Calculated properties

formula	space group	system	functional	remark	result
PuPd2	Fd-3m	-	DFT-LDA	doubtful: it includes the strain energy of another functional's geometry	formation energy from the elements -0.55 eV/atom
calcium aluminum bismuth oxide (Ca2AlBiO6)	P21/c, #14	(010)-oriented surface, t_film = 11.1 Å	DFT (PBEsol)	-	calculated minimum direct band gap 0.669 eV
intermetallic Sr2Rh3Sn	R-3m, #166	point defect Ba_Sr, 1 out of 8	r²SCAN+SOC	-	near-Fermi-level density of states (DOS, window half-width ≈ 0.4 eV) 0.573 states/eV per atom
Ag2CdGeSeTe3	Cm, #8	-	HSE06 hybrid DFT	-	closest atom–atom distance 2.401 Å
Al2S2Se	I41md, #109	neutral point defect S_Se, supercell size: 40 atoms	HSE12	-	calculated largest gap near E_F 4.216 eV; calculated energy separation between the highest filled and lowest empty states 4.216 eV
Ba2NiOsO6	Fm-3m	La substituting for Ba, 1 in 8	HSE06 hybrid DFT	doubtful: the run may have ended in a false, metastable or unconverged electronic or spin state	near-Fermi-level density of states (DOS, window half-width ≈ 0.4 eV) 0.099 states/eV per atom
barium zirconium nitride (BaZrN2)	-	thin (100)-oriented layer, ≈10 Å thick, Ba → Sr substitution at the outermost Ba sites	vdW-DF3-opt2	-	CBM depth below vacuum 2.17 eV
CaMgLa2	P4mm	(110) surface, 7.8 Å film	DFT (PBEsol)	-	calculated energy gap 0.00 eV